At the DFT-HSE06 level, La on Zr's site next to a vacancy of O in monoclinic ZrO2 [P21/c] (charge +2, spin 1/2, on the O site with 3 Zr at a mean 2.09 Å, about C1 symmetry, nucleus: Zr with 7 O at 2.04 to 2.62 Å, 2.62 Å from the atom with the most spin) shows a ⁹¹Zr quadrupole coupling constant CQ of -54.4 MHz, a nuclear quadrupole coupling asymmetry η of 0.64, a N↑ − N↓ in the atom's Voronoi cell of -0.004 electrons and an atomic d spin population ρd (PAW sphere) of -0.002 electrons.